Computed values

- Cd2TeS [P-4m2, no. 115]: HSE06 (remark: doubtful: it includes the strain energy of another functional's geometry) E_mix (ref. CdTe and CdS, both F-43m) 41.49 meV/atom